DFT results

formula; symmetry; method; result
rhombohedral CaPt2Ga; #166; DFT (r2SCAN); "unscreened plasma energy of free electrons 4.49 eV; least unscreened plasma energy over polarisations 3.45 eV; lowest plasmon 12.56 eV; plasmonic quality −ε1/ε2 at 633 nm 0.35; sunlight absorbed by an opaque piece 36 %; daylight through a 10 nm film 31 %"
trigonal SrGeTeO6; #163; DFT (r2SCAN); "electron mass (in the ab plane) 0.43 m_e; electron mass (along c) 0.68 m_e"